DFT results

HSE06 hybrid DFT run on rhombohedral Ga2In2STe3(11-20) surface (space group R3m), 10.4 Å film finished: electronic DOS in a window of about ±0.2 eV centered on the Fermi energy = 0.176 states/eV per atom
revTPSS run on NiAs-type AlP finished: electronic DOS in a window of about ±0.4 eV centered on the Fermi energy = 0.175 states/eV per atom
optPBE-vdW run on tetragonal CuLaNiSi2(1 0 0) surface (space group P4/nmm), 8.2 Å film finished: calculated bandgap energy = 0.00 eV
DFT-LDA run on rhombohedral CaCu2Si(10-10) surface (space group R-3m), 5.9 Å film (remark: doubtful: it includes the strain energy of another functional's geometry) finished: surface energy = 1.60 J/m^2